{"compound": "Ni2GaO4", "space_group": "I4_1/amd, no. 141", "system": "substitutional Al impurity at the Ga site, 1 of 4 replaced", "method": "GGA-PBEsol", "substitutional energy [eV]": -2.41}
{"compound": "ordered In0.8Ga0.2As0.2Sb0.8", "space_group": "Imm2, no. 44", "system": "neutral Sb monovacancy (site 3 of 4), 30-atom host supercell", "method": "r²SCAN", "avg. 1NN radial relaxation around the defect (+ outward, − inward) [Å]": -0.292, "largest host-atom relaxation distance [Å]": 1.113}
{"compound": "Sc3ZnAl3Ge2", "space_group": "P31m, no. 157", "system": "substitutional Sn impurity at the Ge site, 1 of 6 replaced", "method": "HSE", "substitutional energy [eV]": 0.77}
{"compound": "SrCuSF", "space_group": "P4/nmm, no. 129", "system": "substitutional P impurity at the S site, 1 of 8 replaced", "method": "r²SCAN", "remark": "doubtful", "total magnetization of the cell [μ_B]": 0.333, "largest single-site spin moment (m_max) [μ_B]": 0.054}
{"compound": "CuHgInTe3", "space_group": "Cm, no. 8", "method": "GGA-PBEsol", "lowest q = 0 optical phonon frequency ν_opt (minus sign if imaginary) [cm⁻¹]": 29.29}
{"compound": "GaAl5N6", "space_group": "Amm2, no. 38", "system": "neutral N monovacancy (site 2 of 6), 48-atom host supercell", "method": "r²SCAN", "total magnetization of the cell [μ_B]": 1, "largest single-site spin moment (m_max) [μ_B]": 0.052}
{"compound": "TiFe2Al5", "space_group": "I4/mmm", "system": "(100) surface, 5.9 Å film", "method": "r²SCAN", "nearest-neighbor distance averaged over all atoms [Å]": 2.583, "vertical distance between the film's topmost and bottommost nuclei [Å]": 4.027, "minimum atomic pair distance r_min [Å]": 2.459}
{"compound": "Co4Pt4Ni", "space_group": "I4/mmm, no. 139", "system": "(110) slab, film thickness 11.2 Å", "method": "HSE", "N(E) within ~0.2 eV of EF [states/eV per atom]": 0.294, "degree of spin polarisation around EF [%]": -22.29}
{"compound": "Ti2PBi", "space_group": "P6_3/mmc, no. 194", "system": "substitutional C impurity at the P site, 1 of 8 replaced", "method": "GGA-PBEsol", "N(E) within ~0.4 eV of EF [states/eV per atom]": 0.596}
{"compound": "Cr2Al3", "space_group": "P4132", "method": "GGA-PBEsol", "a-axis lattice constant [Å]": 6.452, "density ρ [g cm⁻³]": 4.574, "nearest-neighbor distance averaged over all atoms [Å]": 2.551, "minimum atomic pair distance r_min [Å]": 2.397}
{"compound": "La2RhAgBi4", "space_group": "P-4m2, no. 115", "system": "neutral Bi monovacancy (site 1 of 3), 32-atom host supercell", "method": "GGA-PBEsol", "N(E) within ~0.4 eV of EF [states/eV per atom]": 0.634}
{"compound": "ZrFe4Ge2", "space_group": "P4_2/mnm, no. 136", "method": "GGA-PBEsol", "polycrystalline longitudinal elastic wave velocity vl [km s⁻¹]": 6.173, "transverse acoustic velocity vT in polycrystalline form [km s⁻¹]": 3.301, "Debye characteristic temperature from elastic data [K]": 467.7}
{"compound": "Cu2Al3", "space_group": "P-3m1, no. 164", "method": "GGA-PBEsol", "N(E) within ~0.4 eV of EF [states/eV per atom]": 0.266}
{"compound": "ordered MgGa2Sn0.5Ge0.5N4", "space_group": "Amm2, no. 38", "method": "HSE", "density ρ [g cm⁻³]": 5.414, "nearest-neighbor distance averaged over all atoms [Å]": 1.913, "a-axis lattice constant [Å]": 6.537, "b [Å]": 6.478, "lattice constant c [Å]": 9.139, "average bond length from Sn to its 4 closest atoms [Å]": 2.045}
{"compound": "Mg4Zn3O7", "space_group": "Imm2, no. 44", "method": "MACE-MPA-0+D3(BJ) (machine-learned potential)", "bulk modulus K [GPa]": 170}
{"compound": "Sc4Ge2O", "space_group": "I4/mmm, no. 139", "system": "substitutional Bi impurity at the Ge site, 1 of 10 replaced", "method": "GGA-PBEsol", "substitutional energy [eV]": 0.51}